First-principles data

According to transition-state theory on ωB97M-V//r2SCAN+rVV10, the reaction O-[C5H13O2Si]* + Mo(NtBu)2(NMe2)2 → O-Mo(NtBu)2(NMe2)* + [C5H13O2Si]NMe2 (Mo(NtBu)2(NMe2)2 = bis(tert-butylimido)bis(dimethylamido)molybdenum) at a full inhibitor layer of trimethoxy(propyl)silane (bound by Si(nPr)(OMe)3 + H* → SiC5H13O2* + CH4O; 2.8 per nm²) on amorphous SiO2 with 4.1 OH per nm² (1.45 nm² cell, gas at 10 Pa) (remark: not checked against measurements; from a constrained structure, not a true saddle; one patch of a glass that a learned potential made; the slab has a lower form; with estimated vibrations) has an Arrhenius activation energy of the surface reaction starting from the adsorbed state at 250 °C of 4.53 eV, a log10 of the surface reaction rate constant relative to the adsorbed state, k in s⁻¹, T = 250 °C of -35.8 and a lg of the reactive collision probability at the surface at 250 °C of -47.4.
According to HSE06 on r2SCAN geometries, an O atom (bonded to 1 In and 2 Ga; 2.77 Å from the defect) at interstitial H (charge -1; as a hydroxyl; nearest metals In at 2.6 Å, Ga at 2.8 Å, Ga at 2.8 Å, In at 2.9 Å and Ga at 3.0 Å) in amorphous ternary oxide containing indium and gallium in a mole ratio of 3 to 1 (remark: such values missed their lab check; a learned potential made the glass; it may ionize in a larger cell; metals trap two of the electrons, and in HSE06 such forms are almost never as stable as charge +1) has a nuclear quadrupole coupling constant C_Q of ¹⁷O of 3.66 MHz.